DFT results

Sc3Pt2Ga3 (P-62m), (10-10) surface plane, film thickness 6.1 Å | HSE06 hybrid DFT | vacuum work function 3.45 eV
Sc4Ga2O (I4/mmm), (100) surface plane, film thickness 8.4 Å | r2SCAN+D3(BJ)-ATM | vacuum work function 3.06 eV
TaSiTe (P4/nmm), 2D slab, 2-layer-thick film | MS-PBEl | vacuum work function 4.19 eV
BaLaBi (I4/mmm), (100) surface plane, film thickness 7.4 Å | r2SCAN meta-GGA | vacuum work function 2.54 eV